Simulation summary

1. cubic BP, fluorine dopant on a phosphorus site (F_P), q = -1, S = 1/2, F relaxed off-site, no electron-phonon scattering, defect density 1e20 cm⁻³, RTA at 300 K: HSE06 (partly with r²SCAN force constants) + T-matrix and Boltzmann transport (remark: the same calculation in r2SCAN missed its lab check on dopants that give free carriers; leaves out scattering by the defect's spin or reorientation; from a small supercell, whose images affect the defect strongly) phonon frequency (below which 50% of the heat is carried) 2.9 THz, phonon mean free path (below which 50% of the heat is carried) 870 nm
2. monoclinic Ga₂O₃, nickel interstitial (Niᵢ), within the relaxation time approximation at 300 K, 1 × 10^20 defects per cm^3, each with charge +2 and 2 unpaired electrons, no scattering by free carriers: PBEsol (partly with r²SCAN force constants) + T-matrix and Boltzmann transport (remark: the same calculation in r2SCAN missed its lab check on dopants that give free carriers; the defect's scattering is probably a little low; leaves out scattering by the defect's spin or reorientation) phonon frequency (below which 50% of the heat is carried) 1.8 THz, phonon mean free path (below which 50% of the heat is carried) 83 nm